First-principles data

Crystal  Case  Functional  Remark  Result
gas-phase reaction SiF3(acac) → SiF3 + acac  acac: acetylacetonato  CCSD(T)//PBE0-D3(BJ)  not checked against measurements  DH_298 (bond dissociation enthalpy) 461.1 kJ mol⁻¹
gas-phase reaction Ge(vinyl)Cl3 → GeCl3 + vinyl  -  r²SCAN-D4//PBE0-D3(BJ)  not checked against measurements  DH_298 (bond dissociation enthalpy) 322.6 kJ mol⁻¹
the gas-phase reaction GaEt2 → GaEt + Et  -  ωB97M-V//PBE0-D3(BJ)  not checked against measurements  DH_298 (bond dissociation enthalpy) 120.4 kJ mol⁻¹; Δ$_{r}$G (298 K, 1 bar) 67 kJ mol⁻¹; Δ$_{r}$G (500 K, 1 bar) 29 kJ mol⁻¹; Δ$_{r}$G (700 K, 1 bar) -8 kJ mol⁻¹
gas-phase reaction Ge(SH)4 → Ge(SH)3 + SH  -  ωB97M-V//PBE0-D3(BJ)  not checked against measurements  DH_298 (bond dissociation enthalpy) 299.0 kJ mol⁻¹; Δ$_{r}$G (298 K, 1 bar) 252 kJ mol⁻¹; Δ$_{r}$G (500 K, 1 bar) 219 kJ mol⁻¹; Δ$_{r}$G (700 K, 1 bar) 187 kJ mol⁻¹
gas-phase reaction AlH2(vinyl) → AlH2 + vinyl  -  ωB97M-V//PBE0-D3(BJ)  not checked against measurements  DH_298 (bond dissociation enthalpy) 390.1 kJ mol⁻¹; Δ$_{r}$G (298 K, 1 bar) 343 kJ mol⁻¹; Δ$_{r}$G (500 K, 1 bar) 310 kJ mol⁻¹; Δ$_{r}$G (700 K, 1 bar) 278 kJ mol⁻¹
gas-phase reaction Si(NMe2)3(acac) → Si(NMe2)3 + acac  acac: acetylacetonato  PBE0-D3(BJ)  not checked against measurements  DH_298 (bond dissociation enthalpy) 405.0 kJ mol⁻¹; ΔS of reaction at T = 298 K and p = 1 bar 217 J/(mol K)
gas-phase reaction NbI → Nb + I  -  CCSD(T)//PBE0-D3(BJ)  not checked against measurements; spin-orbit coupling is treated only roughly  DH_298 (bond dissociation enthalpy) 304.2 kJ mol⁻¹
gas-phase reaction Ta(NMe2)2 → Ta(NMe2) + NMe2  -  ωB97M(2)//PBE0-D3(BJ)  not checked against measurements  DH_298 (bond dissociation enthalpy) 413.3 kJ mol⁻¹
the gas-phase reaction BMe2(NH2) → BMe(NH2) + Me  -  ωB97M-V//PBE0-D3(BJ)  not checked against measurements  DH_298 (bond dissociation enthalpy) 441.6 kJ mol⁻¹; Δ$_{r}$G (298 K, 1 bar) 392 kJ mol⁻¹; Δ$_{r}$G (500 K, 1 bar) 357 kJ mol⁻¹; Δ$_{r}$G (700 K, 1 bar) 323 kJ mol⁻¹
gas-phase reaction BF3(py) → BF3 + pyridine  py: pyridine  PBE0-D3(BJ)  this method missed its lab check  DH_298 (bond dissociation enthalpy) 101.9 kJ mol⁻¹; ΔS of reaction at T = 298 K and p = 1 bar 148 J/(mol K)
the gas-phase reaction RuO4 → RuO3 + O  -  PBE0-D3(BJ)  not checked against measurements  DH_298 (bond dissociation enthalpy) 372.8 kJ mol⁻¹; ΔS of reaction at T = 298 K and p = 1 bar 162 J/(mol K)
gas-phase reaction TiF2Cl2 → TiFCl2 + F  -  CCSD(T)//PBE0-D3(BJ)  -  DH_298 (bond dissociation enthalpy) 533.6 kJ mol⁻¹
gas-phase reaction BMe(NMe2)2 → B(NMe2)2 + Me  -  ωB97M-V//PBE0-D3(BJ)  not checked against measurements  DH_298 (bond dissociation enthalpy) 429.2 kJ mol⁻¹; Δ$_{r}$G (298 K, 1 bar) 380 kJ mol⁻¹; Δ$_{r}$G (500 K, 1 bar) 346 kJ mol⁻¹; Δ$_{r}$G (700 K, 1 bar) 312 kJ mol⁻¹
gas-phase reaction InCl2(SMe) → InCl2 + SMe  -  PBE0-D3(BJ)  not checked against measurements  DH_298 (bond dissociation enthalpy) 263.0 kJ mol⁻¹; ΔS of reaction at T = 298 K and p = 1 bar 159 J/(mol K)
gas-phase reaction SF2 → SF + F  -  CCSD(T)//PBE0-D3(BJ)  not checked against measurements  DH_298 (bond dissociation enthalpy) 367.1 kJ mol⁻¹
gas-phase reaction Ti(SiH3)4 → Ti(SiH3)3 + SiH3  -  ωB97M(2)//PBE0-D3(BJ)  not checked against measurements; a species has a lower, rearranged form  DH_298 (bond dissociation enthalpy) 173.4 kJ mol⁻¹